DFT results

r2SCAN+rVV10 predicts that a free-standing (001) film of 6 cation layers cut from polar orthorhombic (Pca21) Hf0.5Zr0.5O2 (polar axis c, Hf and Zr in alternate planes, 1×2 cell, with 2 × (OH⁻ added on the positive face and H⁺ added on the negative face), doped with 2 Lu for Hf and 1 O vacancy per 53 Å² cell, dopants in the outermost cation layer at the polarization's negative face) (remark: not checked against measurements) has a mean Δ bond vector, doped vs undoped, cation layer 1 from the positive end of the polarization of 0.01 Å, a mean Δ bond vector, doped vs undoped, cation layer 2 from the positive end of the polarization of 0.01 Å, a mean Δ bond vector, doped vs undoped, cation layer 3 from the positive end of the polarization of 0.02 Å, a mean Δ bond vector, doped vs undoped, cation layer 4 from the positive end of the polarization of 0.06 Å, a mean Δ bond vector, doped vs undoped, cation layer 5 from the positive end of the polarization of 0.25 Å and a mean Δ bond vector, doped vs undoped, cation layer 6 from the positive end of the polarization of 0.46 Å.
r2SCAN+rVV10 gives a single Ge adatom on Si(111), with one F on each top Si atom (remark: this method missed its lab check on barriers; a lower site may have been missed; the adatom is metastable, as it's lower once it enters or rearranges the surface; an idealized termination) an adatom migration barrier for hopping in the most favorable direction of 0.176 eV.
HSE06 ΔSCF predicts that an O atom (bonded to 2 Hf at 1.97 to 2.03 Å and 1 Zn at 2.16 Å; 5.2 Å from the defect's centre; 1.3 Å into the amorphous HfO2 from the interface) at an O vacancy with added 2 H (charge +2; 0.4 Å into the amorphous In3GaZn2O8 from the interface) in a stack of bilayer of a-HfO$_2$ on top of a-In$_3$GaZn$_2$O$_8$ (remark: atoms' shifts narrowly missed their lab check; one small model of the interface) has a ΔE$_B$(O 1s) referenced to the average line position inside the a-HfO$_2$ layer without the defect of -0.26 eV.
r2SCAN+rVV10 predicts that the reaction H(g) → H(surface) on Ru(10$\bar{1}$0) surface carrying 17.4 adsorbed hydrogen atoms per nm², with no termination before adsorption (0.92 nm² cell) (remark: this method missed its lab check; r2SCAN+rVV10's magnetism here may be an artefact) has a mean reaction energy between zero coverage and this coverage of -2.90 eV.
r2SCAN gives Al on Mg's site next to a vacancy of Mg in MgO (Fm-3m) (in its lowest form at each charge) (remark: not checked against measurements) a relaxation volume of the defect with charge -1, electron chemical potential at the VBM of -2.4 Å^3, a relaxation volume in charge state -1 with the Fermi level at the conduction band minimum of -12.2 Å^3, a minimum dE_f/dε over defect orientations for biaxial tensile strain in the (001) plane, q = -1, E$_F$ at the VBM of 30 meV/%, a largest (most positive) strain derivative of the formation energy among defect orientations, (001) biaxial tension, charge state -1, Fermi level at the valence band maximum of 45 meV/%, a dE_f/dε for uniaxial stress ∥ [110] (ε > 0 in tension, q = -1, E$_F$ = E$_{VBM}$, min. over orientations) of 7 meV/% and a maximum strain derivative of the defect formation energy over orientations, uniaxial tension along [110], charge state -1, Fermi level at the VBM of 36 meV/%.
r2SCAN-D4/SMD//B3LYP-D4 gives the aqueous cleavage of the In-O bond of In(OH)2(H2O)-OGa(OH)2(H2O) (a cluster model of an oxide of In, Ga, Zn or Sn, such as IGZO or ITO) by HF with H3O⁺ (3 further explicit waters, etchant at 1 mol/L, its parts already together, a path on which the metal first binds the new group) (remark: this method missed its lab check; the metal has fewer neighbors than in many solids, so may react far more easily than its film; the metal may hold too few waters; ωB97M-V's barriers on metals are below measured ones; forms with a further bridge, which can be much lower, were left out) a Gibbs energy of activation at 25 °C taken as the largest increase from the reactants or any preceding minimum of 43.9 kJ mol⁻¹ and a log10 k (Eyring, per bond, k in s⁻¹, 25 °C, 1 M preassociated etchant) of 5.1.
r2SCAN molecular dynamics predicts that the recoil ejection of ZnBr from the surface of a-InGaZnO$_4$ with OH (reconstructed), OH → Br at 6.9 nm⁻² (kick along the outward normal to the group ZnBr as a whole with ligands that it shared with its neighbours, which has 2 Zn-O, 1 Zn-Br, 1 Br-In and 1 Br-Zn bonds to the surface and whose Zn lies 1.66 Å below the highest atom, 1.16 nm² cell at 0 K, one trajectory after a recoil of 4.775 eV, the departing fragment being the kicked atoms with any ligands that hung on them, less any that have broken away) (remark: may be off, as the trajectory didn't conserve energy well; a learned potential made the glass) has a maximum decelerating force on the outgoing fragment of 2.47 eV/Å and a height gained by the departing fragment at the maximum pull-back force of 0.63 Å.
r2SCAN gives the 14 non-hydroxyl O atoms (those within 4 Å of the defect) at interstitial H (charge +1; as a hydroxyl; nearest metals In at 2.4 Å, In at 2.4 Å, Ga at 2.4 Å, Zn at 2.6 Å and Zn at 3.2 Å) in amorphous 3:1:2 indium-gallium-zinc oxide (remark: not checked against measurements; a learned potential made the glass; without the cell's charged background, about 0.2 eV higher per unit of positive charge) an average O 1s XPS binding-energy shift (initial-state approximation, referenced to the same atoms without the defect) of 0.16 eV.
rev-vdW-DF2 predicts that the CH$_3$* → CH$_2$* + H* reaction on CH$_3$-precovered (7.8 CH$_3$/nm²) IrAl(110) with Al/Ir termination (1.02 nm² cell) (remark: not checked against measurements) has a reaction energy E$_{rxn}$, non-interacting separate adsorbates of -0.28 eV.
HSE06-D3(BJ)//r2SCAN+rVV10 gives the reaction O-H* + AlEt3 → O-AlEt2* + C2H6 (first ligand exchange) on hydroxylated monoclinic HfO$_2$(001) surface bearing 7.6 bridging OH per nm² (1.06 nm² cell) (remark: not checked against measurements) an initial-state adsorption energy ΔE$_{ads}$ (negative if energetically favourable) of -2.08 eV, a reaction energy from separated reactants to separated products of -2.49 eV, a reaction energy at the best site found, after byproduct desorption and relative to the separated reactants of -3.52 eV, a relative energy of the adsorbed product state before desorption (separated reactants = 0) of -2.78 eV and an energy of desorption of the volatile reaction product of 0.29 eV.
r2SCAN+rVV10//rev-vdW-DF2 gives the splitting of surface-bound RhF$_4$ into surface-bound RhF$_3$ and F on the Al/Rh-terminated (110) face of RhAl already carrying 7.9 adsorbed carbon atoms per square nanometer (1.01 nm² cell) (remark: the same calculation in rev-vdW-DF2 missed its lab check on clean surfaces' barriers; the surface itself rearranges; the layer rearranges into a lower form than its reference; the layer has a lower arrangement that the search missed; counts from the reactant's rearranged layer; may include a further rebuilding of the surface; the layer is metastable; no saddle was found on the path; further bonds break past the saddle) a barrier along the proposed path, relative to the adsorbed reactant of 0.00 eV.
r2SCAN predicts that an O atom (bonded to 2 In, 1 Ga and 1 Zn; 2.96 Å from the defect) at interstitial H (charge -1; as H on metal; nearest metals Ga at 1.6 Å, Ga at 2.9 Å, In at 3.0 Å, Zn at 3.5 Å and Ga at 3.5 Å) in amorphous 3:2:1 indium-gallium-zinc oxide (remark: such values missed their lab check; a learned potential made the glass; usually not the lowest form at this charge) has a C_Q(¹⁷O) of -1.89 MHz and an EFG tensor asymmetry of 0.43.
HSE06-D3(BJ)//r2SCAN+rVV10 predicts that the reaction O-H* + AlBr3 → O-AlBr2* + HBr (first ligand exchange) on hydroxylated α-Al2O3(0001), with 15.3 bridging OH per nm² (1.37 nm² cell) (remark: not checked against measurements) has an E(separated products, best site found) − E(separated reactants) of -2.07 eV.
r2SCAN gives C on O's site with added H near the interface of amorphous SiO2 on amorphous InGaZnO4 (1.7 Å into the amorphous InGaZnO4 from interface 1) (remark: one site in one model; not checked against measurements) a binding energy of H relative to a free H atom (positive if bound), charge state -1 before and after binding of 4.13 eV.
ωB97M-V/SMD//B3LYP-D4 with 12 explicit outer waters gives the aqueous equilibrium [Ag(C2HO4)(H2O)2] ⇌ [Ag(C2O4)(H2O)2]⁻ + H⁺ (ligand, in any protonation state: oxalate) (remark: this method missed its lab check; the method's mean absolute error on like measurements is 1.6 log units) an acidity constant pK_a at 25 °C of 2.2 and a ΔG°_rxn(25 °C) of 12.5 kJ mol⁻¹.
harmonic transition-state theory on rev-vdW-DF2 gives CH$_2$C(O)CHCHCHCH* dissociation to CH$_2$C(O)CHCHCHC* + H* at the (111) surface of platinum (remark: this method missed its lab check on barriers) a decadic logarithm of the forward rate coefficient in s⁻¹ at 200 °C of 5.8, a decadic logarithm of the forward rate coefficient in s⁻¹ at 300 °C of 7.2, a decadic logarithm of the forward rate coefficient in s⁻¹ at 400 °C of 8.1 and a 300 °C reverse rate constant per site at unit coverages, log10(k/s⁻¹) of 7.0.
HSE06 on r2SCAN geometries predicts that a Ga atom (bonded to 4 O at 1.82 to 1.88 Å) (the higher in coupling of 2 such) in amorphous GaZnO_x (Ga/Zn = 5/1) (defect-free, quenched sample 3) (remark: such values missed their lab check; a learned potential made the glass) has a C_Q(⁷¹Ga) of 17.3 MHz.
DD-PBE0 on HSE06 geometries gives an aluminum atom occupying an indium lattice site complexed with a molybdenum atom occupying an indium lattice site in c-indium(III) oxide (charge +1, spin 1, on the In site with 6 O at a mean 2.18 Å and the In site with 6 O at a mean 2.19 Å, about C1 symmetry, nucleus: In with 6 O at 2.16 to 2.28 Å, 3.38 Å from the atom with the most spin) a C$_Q$(¹¹⁵In) of 181 MHz and a Voronoi spin population of the atom of 0.011 electrons.
HSE06 predicts that the manganese interstitial in zinc-blende Si$_{0.5}$Ge$_{0.5}$ (F$\bar{4}$3m, cubic) (an ordered alloy, charge +2, spin 5/2, about Td symmetry, nucleus: Si with 4 Ge at 2.40 Å, 4.63 Å from the atom with the most spin, mean of 12 alike) has a Voronoi spin population of the atom of 0.006 electrons, a spin-up minus spin-down s occupation in the atom's PAW sphere of 0.001 electrons and a N$_p$↑ − N$_p$↓ in the atom's PAW sphere of 0.002 electrons.
r2SCAN+rVV10//rev-vdW-DF2 predicts that the reaction Al(CH3)3* → Al(CH3)2* + CH3* on Al-terminated RuAl(100) precovered with 3.1 (Cp) per nm² (1.61 nm² cell) (remark: the same calculation in rev-vdW-DF2 missed its lab check on clean surfaces' barriers; an adsorbed state may be short-lived; the barrier may be far too high, as the path may not begin at the reactant's lowest pose) has a reverse E$_a$ relative to isolated adsorbed products of 1.62 eV.
r2SCAN gives an aluminum atom occupying an yttrium lattice site complexed with a hafnium atom occupying an yttrium lattice site in cubic yttria (charge +1, C1 symmetry, atom: the defect's Al, with 4 O as neighbours) (remark: the structure may be metastable in r2SCAN) a highest local vibrational mode (LVM) frequency with only this atom allowed to move of 483 1/cm, an Einstein-oscillator wavenumber ν̃_E for one atom vibrating along its second-stiffest axis in an otherwise rigid lattice of 448 1/cm and a single-atom vibrational frequency in the softest direction with all other atoms frozen of 365 1/cm.
r2SCAN+rVV10//rev-vdW-DF2 gives the reaction SiHCl3* → SiCl3* + H* on Si-terminated C54-TiSi2(111) precovered with 8.8 Br per nm² (1.36 nm² cell) (remark: the same calculation in rev-vdW-DF2 missed its lab check on clean surfaces' barriers; the layer has a lower arrangement that the search missed; the surface itself rearranges; the search may have missed a lower arrangement of the layer; may include a further rebuilding of the surface; the layer is metastable; the clean surface's value is doubtful) a TS energy shift, covered minus clean surface, gas-referenced of 1.87 eV.
r2SCAN+rVV10 gives one Ar atom in amorphous Y2Si2O7 (at one cell's lowest site, centred 2.44 Å from the nearest atom of the undisturbed glass, closest contact Ar to O 2.68 Å, at rest) (remark: a learned potential made the glass) a q$_{Bader}$(Ar) of -0.02 e, a greatest distance moved by any atom of the glass of 0.24 Å and a glass strain energy of 0.23 eV.
B3LYP-D4/C-PCM predicts that the cleavage of the Sn–O bond in the tin-oxo resist model cluster Sn(CH$_3$)$_2$(OH)-OSn(OH)$_2$CH$_3$ by aqueous HF (3 further explicit waters, etchant at 1 mol/L, a path on which the metal first binds the new group) (remark: this method missed its lab check; the metal has fewer neighbors than in many solids, so may react far more easily than its film; the metal may hold too few waters; ωB97M-V's barriers on metals are below measured ones; forms with a further bridge, which can be much lower, were left out) has a Gibbs free energy rise ΔG (25 °C, between the two barrier-defining points of ωB97M-V) of 24.5 kJ mol⁻¹.
B3LYP-D4/C-PCM gives the second intermediate in the aqueous cleavage of the Si-N bond of Si(OSi(OH)3)(OH)2-NHSiH3 (a cluster model of nitride with silica on it) by F⁻ with NH4⁺ (3 further explicit waters, etchant at 1 mol/L, its parts already together, associative path; at this point: adduct) a r(Si–N_leaving) of 1.971 Å, an internuclear separation R(Si–F) of the new bond of 1.734 Å and an entering group–reaction centre–leaving group bond angle of 177 deg.
optB88-vdW on rev-vdW-DF2 geometries predicts that an ordered monolayer of the sulfonic acid C4H10O3S (R-SO3H → RSO3* + ½ H2, R = butyl) on bare Ir(111) substrate (5.24 molecules per nm², 1 per cell) (remark: not checked against measurements; a thicker slab probably binds a little more strongly) has a per-molecule reaction energy ΔE$_r$ (from the uncoated surface and gaseous reactant, ΔE$_r$ < 0 favorable) of -1.26 eV.
RPBE//rev-vdW-DF2 gives MoO$_2$I$_2$* on C$_2$H$_5$-precovered Mo(110), 3.6 C$_2$H$_5$ nm⁻² (1.12 nm² cell) (remark: the same calculation in rev-vdW-DF2 missed its lab check on clean surfaces) an energy of adsorption (negative = exothermic) of -2.54 eV.
optB88-vdW//rev-vdW-DF2 gives the surface reaction NH$_3$* → NH$_2$* + H* over Rh(111) at a Me-amd coverage of 2.5 per nm² (1.57 nm² cell, Me-amd: N,N'-dimethylacetamidinate) (remark: the same calculation in rev-vdW-DF2 missed its lab check on clean surfaces' barriers) an intrinsic activation energy of the surface step, from the adsorbed reactant of 1.29 eV, a reverse E$_a$ relative to isolated adsorbed products of 1.24 eV and an apparent activation barrier, referenced to the gas-phase reactant of 0.42 eV.
HSE06 ΔSCF gives an added F atom (bonded to 2 Hf at 2.13 to 2.17 Å with an angle of 101°; 1.2 Å into the amorphous HfO2 from the interface) at an O vacancy with added F (charge +1; 1.2 Å into the amorphous HfO2 from the interface) in a stack of bilayer of a-HfO$_2$ on top of a-SiO$_2$ (remark: atoms' shifts narrowly missed their lab check; one small model of the interface; includes a wider rearrangement of the stack) a F 1s peak position (binding energy, amorphous HfO$_2$ VBM at zero, calibrated to one experimental peak) of 683.09 eV.
r2SCAN on HSE06 geometries predicts that an aluminum atom occupying a silicon lattice site complexed with the lithium interstitial in α-quartz silicon dioxide (P3$_2$21, trigonal) (charge -1, spin 1/2, about C1 symmetry, nucleus: Si with 4 O at 1.63 to 1.70 Å and 1 Li at 2.62 Å, 2.65 Å from the atom with the most spin) (remark: this charge is never the stable one) has a Voronoi spin population of the atom of 0.186 electrons.
HSE06 gives a cadmium atom occupying an aluminum lattice site in wurtzite aluminum nitride (charge 0, spin 1/2, about C3v symmetry, nucleus: N with 4 Al at 1.91 to 1.92 Å, 5.22 Å from the atom with the most spin) a N$_p$↑ − N$_p$↓ in the atom's PAW sphere of 0.009 electrons.
r2SCAN-D4/SMD//B3LYP-D4 predicts that the aqueous cleavage of the In-N bond of InCl2(H2O)-NH2 (a cluster model of InN) by OH⁻ (3 further explicit waters, etchant at 1 mol/L, hydrolysis) (remark: this method missed its lab check; includes the metal's uptake of water; the metal may hold too few waters) has a Gibbs free energy of the product complex relative to the separated reactants at 25 °C of -25.5 kJ mol⁻¹.